Simulation summary

| Formula | Symmetry | Case | Method | Result |
|---|---|---|---|---|
| monoclinic AuNb5 | C2/m | - | PET-MAD-S 1.6 (machine-learned potential) | minimum optical phonon frequency ω_min at the Γ point (imaginary modes negative) 91.91 cm⁻¹ |
| rhombohedral Al2LaLuO6 | R32 | - | GGA-PBEsol | minimum optical phonon frequency ω_min at the Γ point (imaginary modes negative) -114.1 cm⁻¹; direction-averaged optical dielectric constant 4.496; n∞ (orientational average) 2.120; refractive index difference ne − no -0.033 |
| tetragonal Ag2Al5Ta | I4/mmm | - | HSE06 hybrid DFT | minimum optical phonon frequency ω_min at the Γ point (imaginary modes negative) 81.87 cm⁻¹ |
| tetragonal ordered Mg0.5Zn0.5S | P-4m2 | - | GGA-PBEsol | minimum optical phonon frequency ω_min at the Γ point (imaginary modes negative) 95.96 cm⁻¹; direction-averaged optical dielectric constant 5.021; n∞ (orientational average) 2.241; refractive index difference ne − no -0.035 |
| monoclinic C12H12O4 | C2/m | at 3 gigapascals | r²SCAN+D3(BJ) | minimum optical phonon frequency ω_min at the Γ point (imaginary modes negative) 26.32 cm⁻¹ |
| rhombohedral Cd3Se3Te2Zn2 | R3m | - | SevenNet-0 (machine-learned potential) | minimum optical phonon frequency ω_min at the Γ point (imaginary modes negative) 22.61 cm⁻¹ |
| monoclinic HgSe2TeZn2 | Cm | - | PET-OMat-S (machine-learned potential) | minimum optical phonon frequency ω_min at the Γ point (imaginary modes negative) 31.54 cm⁻¹ |
| Ta2FeZn | P4/mmm | - | MACE-MPA-0 (machine-learned potential) | minimum optical phonon frequency ω_min at the Γ point (imaginary modes negative) 64.77 cm⁻¹ |